## Cd4Co (I4/m)
DFT (PBEsol) results
lowest zone-center optical phonon frequency (negative if imaginary): 57.04 cm^-1

## A7 elemental antimony, (11-20) biaxial strain, ε = -0.5%
SevenNet-l3i5 (machine-learned potential) results
lowest zone-center optical phonon frequency (negative if imaginary): 93.96 cm^-1

## C3IN (P21/m)
r2SCAN+D3(BJ) results
lowest zone-center optical phonon frequency (negative if imaginary): 31.89 cm^-1

## rhombohedral LaCuO3
PET-OMAD-S (machine-learned potential) results
lowest zone-center optical phonon frequency (negative if imaginary): 90.78 cm^-1

## Zr3SSe5 (P3m1), (0001) biaxial strain, ε = -1%
r2SCAN+D3(BJ) results
lowest zone-center optical phonon frequency (negative if imaginary): 21.60 cm^-1

## CaBi (P63/mmc), (0001) biaxial strain, ε = -0.8%
PET-OMat-S (machine-learned potential) results
lowest zone-center optical phonon frequency (negative if imaginary): 63.56 cm^-1

## silver(I) phosphide (Ag3P) (Pmmn)
hybrid DFT (HSE06) results
lowest zone-center optical phonon frequency (negative if imaginary): -69.29 cm^-1

## tetragonal molybdenum monoboride, (100) biaxial strain, ε = -0.8%
DFT (PBEsol) results
lowest zone-center optical phonon frequency (negative if imaginary): 167.9 cm^-1